Simulation summary

- the transition state of the gas-phase reaction MoCl5 + Si(NH2)4 → Mo(NHSi(NH2)3)Cl4 + HCl, doublet path; second reactant: a molecular model of an amino group; surface modeled: silicon nitride: ωB97X-V (remark: another of the model's groups binds in the highest saddle, which may lie too low) magnitude of the imaginary wavenumber 136 1/cm, internuclear distance R(Mo–N) of the additional bond between the two reactant fragments 2.34 Å, MBO of the extra Mo–N bond between the two reactants 0.48, Hirshfeld partial charge summed over the first reactant's atoms -0.38 e, total spin population on the atoms of the first reactant 0.99
- reaction Ru(EtCp)2* + O* → Ru(EtCp)* + cyclo[C(CH2CH3)(O)CHCHCHCH]* on Ru(0001) precovered with 5.0 O per nm², 1.59 nm² cell: rev-vdW-DF2 (remark: this method missed its lab check on clean surfaces' barriers; the clean surface's value is doubtful; DFT didn't follow the whole path; the clean surface's cell may differ in width; it binds differently on the clean surface) TS energy shift, covered minus clean surface, gas-referenced 1.58 eV
- gas-phase dissociation MoMeF2 → MoF2 + CH3: B2GP-PLYP-D3(BJ)//ωB97X-D3(BJ) (remark: not checked against measurements) D_0 2.61 eV
- NH2- and NH-covered beta-phase Si3N4(0001) (6.0 and 6.0 per nm², respectively), surface N atom (bonded to 2 Si, and to Hf of the adsorbate; 1.5 Å below the adsorbate-free surface's top heavy atom) beside the adsorbed product of the step N-H* + HfI4 → N-HfI3* + HI, coverage 0.67 per nm²: r2SCAN on r2SCAN+rVV10 geometries (remark: the product may have lower forms) initial-state Bader charge of N (no core hole) -2.10 e, Bader atomic charge q(N) in the core-hole final state, hole charge counted -1.61 e
- the gas-phase dissociation Ti(GeH3)Cl3⁻ → Ti(GeH3)Cl2 + Cl⁻: ωB97M-V//ωB97X-D3(BJ) (remark: not checked against measurements) fragmentation energy at 0 K 3.42 eV
- electron-induced heterolysis CuCl(NH2) → CuCl⁺ + NH2⁻ in the gas phase: ωB97M-V//ωB97X-D3(BJ) (remark: not checked against measurements; the double hybrid and the other functionals disagree) 0 K thermochemical threshold energy 11.65 eV
- one Mn atom on free-standing monolayer 1H-TaS2 with O in place of one S of the upper face, at the transition state for passing through: rev-vdW-DF2 shortest Mn-Ta distance 2.42 Å, deformation energy, E_def, of the 2D sheet 3.60 eV
- wurtzite GaN co-doped with Zn (25% of cation sites) and Hf (25% of cation sites), stress-free, one quasi-random Ga24Zn12Hf12N48 cell: r2SCAN+rVV10 crystal volume per cation-sublattice site 24.61 Å^3, c/a 1.576, u_avg (wurtzite internal parameter) 0.3853
- hafnium zirconium oxide HfZrO4 (Pc), Al-on-Zr substitution adjacent to a F-on-O substitution, polar orthorhombic phase, Hf and Zr in alternate (001) planes, charge 0, on the O site with 2 Zr at 2.04 to 2.16 Å and 1 Hf at 2.13 Å: r²SCAN (remark: such values missed their lab check) initial-state O 1s core-level binding energy shift relative to the pristine crystal for an atom 2.9 Å from the defect center (higher value of 2 inequivalent site types at that distance) 0.06 eV, initial-state O 1s core-level binding energy shift relative to the pristine crystal for an atom 3.2 Å from the defect center 0.02 eV, initial-state O 1s core-level binding energy shift relative to the pristine crystal for an atom 3.3 Å from the defect center 0.04 eV, initial-state O 1s core-level binding energy shift relative to the pristine crystal for an atom 3.4 Å from the defect center 0.10 eV, initial-state O 1s core-level binding energy shift relative to the pristine crystal for an atom 3.6 Å from the defect center 0.21 eV, initial-state O 1s core-level binding energy shift relative to the pristine crystal for an atom 3.7 Å from the defect center 0.01 eV
- LiNbO3-type TaLiO3, P-on-O substitution: HSE06 nearest-neighbour P–Li distance, charge state -1 2.22 Å, displacement of P from the lattice site in charge state -1 0.48 Å
- atomic O adsorbed on GaN(0001), with three F for every four top Ga atoms, coverage 0.95 per nm²: r2SCAN+rVV10 (remark: the slab has an unscreened polarization field; a bond of the surface opens) shortest bond length between an O atom of the adsorbate and an Ga atom of the surface 1.84 Å, shortest bond length between an O atom of the adsorbate and an N atom of the surface 1.53 Å
- gaseous InMe3(NMe3), name: trimethyl(trimethylamine)indium: ωB97X-D3(BJ) In Hirshfeld charge 0.47 e, net Hirshfeld charge of each methyl (CH3) ligand -0.24 e, Hirshfeld charge on the trimethylamine ligand 0.25 e
- a-SiO2 surface at a coverage of 4.1 OH/nm², band of the O-H stretch of hydrogen-bonded OH bonded to Si (one mode per cell) at the reacting site before the step O-H* + Si(nPr)(OMe)3 → O-Si(nPr)(OMe)2* + MeOH, 1.5 nm² cell: PBEsol (remark: not checked against measurements; one small patch, and a learned potential made the glass; rough, from few k-points) IIR per cell (in-plane, x + y) 720 km/mol
- AlF adsorbed on Rh(111), 1.01 nm² cell: optB88-vdW//rev-vdW-DF2 (remark: not checked against measurements) coverage-averaged adsorption energy at 1.0/nm², per adsorbate, negative when stable -3.12 eV, coverage-averaged adsorption energy at 7.9/nm², per adsorbate, negative when stable -3.52 eV, coverage-averaged adsorption energy at 8.9/nm², per adsorbate, negative when stable -3.45 eV, coverage-averaged adsorption energy at 11.9/nm², per adsorbate, negative when stable -3.34 eV, coverage-averaged adsorption energy at 13.9/nm², per adsorbate, negative when stable -3.08 eV, coverage-averaged adsorption energy at 14.9/nm², per adsorbate, negative when stable -2.90 eV
- bare Cu(111), ordered monolayer of the thiol C6H6S (R-SH → RS* + ½ H2, R = phenyl), 4.55 molecules per nm², 2 per cell: optB88-vdW on rev-vdW-DF2 geometries (remark: not checked against measurements; noisy by about 0.05 eV) work function of the surface without the monolayer 5.09 eV
- gas-phase dissociation Mo(CO)5(PMe3)⁺ → Mo(CO)4(PMe3) + CO⁺: ωB97M-V//ωB97X-D3(BJ) (remark: not checked against measurements; far from the other functionals) fragmentation energy at 0 K 8.73 eV
- amorphous oxide of In and Ga in the atomic ratio 1:5, Ga atom (bonded to 4 O; to 5 O without the defect; 2.53 Å from the defect) at an O vacancy (charge 0; the missing O was bonded to 2 In and 2 Ga; nearest metals In at 2.0 Å, In at 2.0 Å, Ga at 2.1 Å, Ga at 2.5 Å and Ga at 3.1 Å): HSE06 on r2SCAN geometries (remark: such values missed their lab check; a learned potential made the glass) ⁷¹Ga quadrupolar coupling constant C_Q 25.6 MHz
- a-InGaZnO (In:Ga:Zn = 5:1:3), Ga atom (bonded to 4 O; 3.22 Å from the defect) at interstitial H (charge -1; as H on metal; nearest metals Zn at 1.7 Å, In at 1.8 Å, Zn at 2.6 Å, Zn at 3.1 Å and Ga at 3.2 Å): HSE06 on r2SCAN geometries (remark: such values missed their lab check; a learned potential made the glass; usually not the lowest form at this charge) ⁷¹Ga quadrupolar coupling constant C_Q 6.6 MHz
- F-terminated m-ZrO2(-111) (18.0 F nm⁻²), reaction Zr(py)* + 4 F* → Zr vacancy + ZrF4(py)(g) (py = pyridine) at a top Zr atom (originally bonded to already come out onto the surface, 6.4 Å from its site, and has 6 F), in a rebuilt form of the surface, 1.33 nm² cell: HSE06-D3(BJ)//r2SCAN+rVV10 (remark: not checked against measurements; includes a rearrangement of the surface; the surface has many rebuilt forms, and lower ones may exist; the surface is metastable, as it has a lower form) energy required for desorption of the etch product 3.20 eV
- amorphous Ga2O3, Ga atom (neighbours O at 1.83 and 1.91 Å; H at 1.56 Å; nearest metal Ga at 2.70 Å; 1.12 Å from the defect) at an O vacancy holding one H (charge 0; as H on metal; the missing O was bonded to 3 Ga; nearest metals Ga at 1.1 Å, Ga at 1.8 Å, Ga at 3.0 Å, Ga at 3.5 Å and Ga at 3.7 Å): r²SCAN (remark: a learned potential made the glass; this form is never the stable one in HSE06) Ns↑ − Ns↓ in the atom's PAW sphere 0.007 electrons, atomic p spin population (PAW sphere) 0.107 electrons, spin-up minus spin-down d occupation in the atom's PAW sphere 0.020 electrons
- the gas-phase oxidative addition PtCl2(CO) + SiH2Cl2 → PtH(SiHCl2)Cl2(CO): ωB97X-D3(BJ) (remark: a species has a lower, rearranged form) d(Si–H) of the broken bond in the product 2.00 Å, Si–H Mayer bond order in the product (broken bond) 0.25, d(Pt–Si) of the new bond in the product 2.33 Å, Mayer bond order of the new Pt-Si bond in the product 0.73, d(Pt–H) of the new bond in the product 1.58 Å, Mayer bond order of the new Pt-H bond in the product 0.64
- unsupported 8-cation-layer (110) slab cleaved from ferroelectric o-HfO2 (Pca21), polar axis c, at +3% biaxial strain, bare: HSE06 on r2SCAN+rVV10 geometries (remark: this method missed its lab check; the k-mesh can miss a band edge) bulk-referenced ionization potential (average of the two surfaces) 6.91 eV
- amorphous In-Ga-Zn oxide (In:Ga:Zn = 1:3:6), Ga atom (bonded to 5 O at 1.83 to 2.08 Å), defect-free, quenched sample 4: HSE06 on r2SCAN geometries (remark: such values missed their lab check; a learned potential made the glass) ⁷¹Ga quadrupolar coupling constant C_Q -9.9 MHz
- metal-insulator-metal stack (amorphous Al2O3, W(110) electrodes, O excess of 6.2 atoms/nm²), W atom (bonded to 1 O at 2.14 Å and 8 W at 2.63 to 3.12 Å; in the electrode's outer plane) in a stack: r2SCAN ΔSCF (remark: atoms' shifts narrowly missed their lab check; one small model of the interface; the stack has a lower, rebuilt form) W 4f7/2 core-electron binding energy (CEBE) from the Fermi level, with one-line calibration to experiment 31.16 eV, W 4f core-level shift (CLS) with respect to the mean line inside the electrode 0.04 eV
- Ca-Au-Pb compound Ca2Au2Pb (P4/mbm), r2SCAN structure: HSE06 Sharvin conductance per unit area through the (001) plane 0.504 ×10¹⁵ S/m², Sharvin conductance per unit area through the (100) plane 0.380 ×10¹⁵ S/m², Sharvin conductance per unit area through the (110) plane 0.372 ×10¹⁵ S/m², Sharvin conductance per unit area through the (101) plane 0.528 ×10¹⁵ S/m², Sharvin conductance per unit area through the (111) plane 0.531 ×10¹⁵ S/m²
- rhombohedral AlLaO3, H at an interstitial site, charge -1: r²SCAN Al Bader charge (one atom, 4.7 Å from the defect center) 2.52 e
- bare alpha-Al2O3 (0001), Si atom (in Cl5Si2; bonded to 3 Cl and Si) of reacted Si2Cl6 (split into Cl5Si2 (on Al and O) and Cl (on Al)), coverage 0.73 per nm²: r2SCAN+rVV10 (remark: other products may be lower) shortest Si–Cl bond 2.03 Å, maximum Si–Cl bond length 2.20 Å, Si–Si bond length 2.50 Å, Δz above the uppermost heavy atom of the adsorbate-free surface 2.8 Å
- rutile-type TiO2–ZrO2 superlattice with (001) interfaces, 7 and 1 cation planes in turn, stress-free, space group Pmna: HSE06 on r2SCAN+rVV10 geometries (remark: not checked against measurements) calculated bandgap 3.54 eV
- OSG (SiCOH) with two methyl groups per three Si atoms (modeled as Si27C18O45H54), one NH3 molecule, at one cell's lowest site, centred 2.11 Å from the nearest atom of the undisturbed glass, closest contact H to H 2.22 Å: rev-vdW-DF2 on r2SCAN+rVV10 geometries (remark: not checked against measurements; the glass is a bond-switching model) E_sol (vs. free gas, < 0 if bound) -0.31 eV
- aqueous [CrCl(H2O)4]⁺ ion, square pyramidal, quintet: ωB97M-V/SMD//B3LYP-D4 with 12 explicit outer waters total IAO charge on the outer water molecules 0.44 e
- gas-phase reaction Cu(acac)(CNMe) → Cu(acac) + CNMe, CNMe: methyl isocyanide, acac: acetylacetonato: a collision-limit estimate on CCSD(T)//PBE0-D3(BJ) (remark: not checked against measurements) log10 of an upper bound on the high-pressure rate constant in s⁻¹ at 200 °C -1.6, log10 of an upper bound on the high-pressure rate constant in s⁻¹ at 300 °C 1.8, log10 of an upper bound on the high-pressure rate constant in s⁻¹ at 400 °C 4.2
- glassy Al2SiO5, one He atom, at one cell's lowest site, centred 2.62 Å from the nearest atom of the undisturbed glass, closest contact He to O 2.64 Å: PBE0-D3(BJ) on r2SCAN+rVV10 geometries (remark: not checked against measurements; a learned potential made the glass) E_sol (vs. free gas, < 0 if bound) 0.02 eV